1. amorphous InGaZnO4 with a low mass density of 4.75 g cm⁻³, O atom (bonded to 2 In and 1 Ga at 1.81 to 2.37 Å), sample 2, generated by quenching, no defect introduced: r2SCAN with semicore states (remark: such values missed their lab check; a learned potential made the glass) quadrupole coupling C_Q of ¹⁷O -4.21 MHz